Compound	Symmetry	Method	Remark	net magnetic moment μ [μB per atom]
Mo5Sb4	I4/m, No. 87	r2SCAN+rVV10	-	0.00
CoGa11Se30	P1, No. 1	r2SCAN+rVV10	the magnetic order is undecided	0.05